Calculated properties

K₂CdSiS₃Te [Cm] / HSE06 hybrid DFT / ΔEf -0.92 eV per atom
Ca₂Rh₃As [R3̄m] / r2SCAN+D3(BJ) / ΔEf -0.77 eV per atom
LaMo2Si2C [P4/mmm] / GGA-PBEsol / ΔEf -0.55 eV per atom
Y₂Rh₂PbSi [Imma] / GGA-PBEsol / ΔEf -0.77 eV per atom
double perovskite Ba₂ScSbO₆ / DFT-LDA / ΔEf -3.13 eV per atom
SrCaNCl [P6₃mc] / GGA-PBEsol / ΔEf -1.58 eV per atom
LaAuSe₂ [C2/m] / r2SCAN+D4 (remark: doubtful: it includes the strain energy of another functional's geometry) / ΔEf -1.38 eV per atom
Cs2PbZn2Se3S [Cm] / GGA-PBEsol / ΔEf -0.87 eV per atom
Fr₂NbSeCl₅ [I4mm] / PET-MAD-S 1.6 (machine-learned potential) / ΔEf -1.84 eV per atom
Fe₂NiTe₃ [R3̄c] / HSE06 hybrid DFT / ΔEf 0.24 eV per atom
InGaScAsS3 [Cm] / PET-MAD-S 1.6 (machine-learned potential) / ΔEf -0.97 eV per atom
Pb3SSe2 [C2/m] / MS1 (remark: doubtful: it includes the strain energy of another functional's geometry) / ΔEf -0.49 eV per atom
Nb₄Ru [R3̄m] / PET-OMat-S (machine-learned potential) / ΔEf -0.15 eV per atom
ScSbSe₃ [P2₁/m] / GGA-PBEsol / ΔEf -0.95 eV per atom
RhCu₂Al₄ [Cmmm] / r2SCAN meta-GGA / ΔEf -0.53 eV per atom
WTi₂S₂Se₄ [Cm] / GGA-PBEsol (remark: doubtful: it includes the strain energy of another functional's geometry) / ΔEf -0.93 eV per atom
Ti₂RhPtPb₂ [P6̄m2] / PET-OMat-S (machine-learned potential) / ΔEf -0.23 eV per atom
AuInBi [P6₃mc] / GGA-PBEsol / ΔEf -0.07 eV per atom
SnZn4Se5 [I-4m2] / HSE06 hybrid DFT / ΔEf -0.68 eV per atom
Ni2AuSi [P4/mmm] / SevenNet-0 (machine-learned potential) / ΔEf -0.17 eV per atom
MgYCu₂ [Fm3̄m] / DFT-LDA / ΔEf -0.19 eV per atom
CuTl3P2Te2 [P-4m2] / PET-OMat-S+D3(BJ) (machine-learned potential) / ΔEf 0.11 eV per atom
Ga4BNP4 [Cm] / PET-OMAD-S (machine-learned potential) / ΔEf -0.30 eV per atom
HfSi₄C₅ [P3m1] / RPA@r2SCAN / ΔEf -0.20 eV per atom
V₄GaSnC₂ [P6̄m2] / PET-MAD-S 1.6 (machine-learned potential) / ΔEf -0.50 eV per atom
Sn₃ZnSSe₃ [R3m] / GGA-PBEsol / ΔEf -0.41 eV per atom
MgSnPSb [I2₁2₁2₁] / TPSS (remark: doubtful: it includes the strain energy of another functional's geometry) / ΔEf -0.22 eV per atom
SrPt₃Si₂ [P6/mmm] / SevenNet-0 (machine-learned potential) / ΔEf -0.90 eV per atom
RuRhZnSn [F4̄3m] / r2SCAN+rVV10 / ΔEf -0.35 eV per atom
Cs₂SnCl₄I₂ [I4/mmm] / DFT-LDA / ΔEf -1.59 eV per atom
FeGaSi [F4̄3m] / r2SCAN meta-GGA (remark: doubtful: a missing or small moment may come from starting with too little spin, or none) / ΔEf 0.14 eV per atom
RuSi4P4 [P1] / rev-vdW-DF2 (remark: doubtful: it includes the strain energy of another functional's geometry) / ΔEf -0.37 eV per atom